{"formula": "Fe5NiIr4", "sg": "P4/mmm", "case": "193Ir Mössbauer spectrum", "xc": "r²SCAN", "average Mössbauer isomer shift (IS) referenced to iridium metal [mm/s]": 0.41}